Computed values

## Ir4CoCu4Al7 (Cmm2), -2.25% biaxial strain in the (100) plane
DFT (LDA) results
volume per atom: 12.5 A^3/atom

## Ag5In3Bi4 (Pmm2)
PET-OMat-S (machine-learned potential) results
enthalpy of formation: 0.08 eV atom⁻¹

## GeC3O8 (C2), +1% uniaxial strain along [100]
DFT (r2SCAN) results
reciprocal of the direction-averaged inverse hole effective mass: 2.063 m0
elastic strain energy: 0.286 meV per atom
uniaxial normal stress (compression negative): 1.439 GPa

## CoNiSi4 (Imma)
DFT-PBEsol results
remark: doubtful: it includes the strain energy of another functional's geometry
ΔE relative to the R-3m configuration: -1.732 meV per atom

## CaLa2S4 (I-42d), -1% biaxial strain in the (001) plane
DFT-PBEsol results
lattice constant a: 8.461 angstrom
c-axis length: 8.652 angstrom
ρ: 4.784 g/cm^3
average nearest-neighbor distance: 2.839 angstrom
distance from lanthanum to the closest atom in its first coordination shell: 2.860 angstrom
longest La bond length in the first coordination shell: 3.051 angstrom
experiment: unstrained CaLa2S4 (I-43d): density = 4.524 g/cm³

## TiSiO4 (F-43m)
DFT-PBEsol results
Poisson's ratio (Hill): 0.397
longitudinal sound speed in the polycrystalline material: 8.938 km/s
transverse sound velocity v_t of the polycrystalline aggregate: 3.696 km/s
θ_D from the mean sound velocity: 454.1 K

## Fe3CoNi8 (Pmmm), -1.5% biaxial strain in the (100) plane
EAM (force field) results
volume per atom: 11.0 A^3/atom

## Eu4Rh7As6 (Im-3m)
PBE+U results
maximum local spin moment: 6.670 μB

## MoB (I41/amd), +3% uniaxial strain along [100], other dimensions held
DFT-PBEsol results
theoretical energy band gap: 0.00 eV
experiment: unstrained MoB (α, I41/amd): band gap = 0 eV (metallic, no gap)

## SbSBr (Pnma), -2% biaxial strain in the (010) plane
PBE+D3 results
reciprocal of the direction-averaged inverse hole effective mass: 0.610 m0

## Hf2S2SeTe, free-standing 2D crystal, +1.2% biaxial strain in its plane
DFT-PBEsol results
elastic strain energy: 2.599 meV per atom
mean in-plane 2D stress (positive = tensile): 0.918 N/m
near-Fermi-level density of states (DOS, window half-width ≈ 0.2 eV): 0.077 states/eV per atom

## HfZrGeSiS8 (I-4)
DFT-PBE results
ρ: 4.499 g/cm^3
average nearest-neighbor distance: 2.289 angstrom
lattice constant a: 5.911 angstrom
c-axis length: 13.24 angstrom
average distance from the S site to the atoms in its nearest-neighbour shell: 2.228 angstrom

## TlGaSeTe (P4mm)
DFT (LDA) results
near-Fermi-level density of states (DOS, window half-width ≈ 0.2 eV): 0.428 states/eV per atom
mean Fermi velocity ⟨v_F⟩: 6.270 10⁵ m/s

## Ga5AlN5P (Cm)
DFT-PBEsol results
volume per atom: 12.7 A^3/atom

## MgCd3Zn2Te6 (P3m1)
DFT-PBEsol results
enthalpy of formation: -0.44 eV atom⁻¹

## Cu2GaScO4 (P-3m1)
MS2 results
theoretical energy band gap: 0.95 eV

## MoReSe4 (P-6m2), at 1 GPa
optB88-vdW results
theoretical energy band gap: 0.00 eV

## Ru2PtNiSi4 (Pm)
DFT-PBE results
volume per atom: 13.7 A^3/atom

## In2GaP3 (P3m1), +1.5% biaxial strain in the (0001) plane
GFN1-xTB (tight binding) results
volume per atom: 25.4 A^3/atom

## SnPb5Si2 (P3m1)
DFT (r2SCAN) results
volume per atom: 34.9 A^3/atom

## NiBr2, free-standing 2D crystal, +2% uniaxial strain in its plane, at right angles to a shortest lattice vector
DFT-PBEsol results
electron affinity: 5.22 eV

## Ca2HfZrO6 (P4/mmm), on the lattice of Sr2HfZrO6
DFT (r2SCAN) results
theoretical energy band gap: 3.97 eV

## HfTiO4 (Pmmm), -1% biaxial strain in the (001) plane
DFT-PBEsol results
theoretical minimum direct band gap: 1.968 eV

## Nb2WMoS8 (P-6m2), -0.5% uniaxial strain along [11-20]
rev-vdW-DF2 results
elastic strain energy: 0.318 meV per atom
uniaxial normal stress (compression negative): -0.917 GPa

## Fe2CoMn (P4/mmm)
PET-OMat-S (machine-learned potential) results
bulk modulus B: 196 GPa

## ZrHfO4 (Cmmm), on the lattice of ZrTiO4
DFT-PBE results
average nearest-neighbor distance: 2.040 angstrom
Hf-site bond length averaged over the 6 nearest neighbours: 2.044 angstrom

## In2GaAlN4 (Pm), -1% uniaxial strain along [010]
DFT (LDA) results
volume per atom: 12.9 A^3/atom

## Hf2ZrTiO8 (Pmm2), +2% biaxial strain in the (001) plane
DFT (LDA) results
theoretical energy band gap: 3.21 eV

## TaSbO5 (Pm), +0.8% biaxial strain in the (100) plane
DFT (LDA) results
longest Sb bond length in the first coordination shell: 2.099 angstrom
ε_⊥ (normal to the (100) plane): -0.744 %

## AgCu (P3m1), -1.5% biaxial strain in the (11-20) plane
EAM (force field) results
elastic strain energy: 3.916 meV per atom
mean in-plane stress σ_∥ (positive = tensile): -2.701 GPa

## Cu3Mn3AsSb2 (P3m1)
DFT-PBEsol results
near-Fermi-level density of states (DOS, window half-width ≈ 0.2 eV): 0.510 states/eV per atom
spin polarization ratio near the Fermi energy: -26.35 %
maximum local spin moment: 3.926 μB

## Si3C2Ge (P3m1)
DFT (LDA) results
near-Fermi-level density of states (DOS, window half-width ≈ 0.4 eV): 0.213 states/eV per atom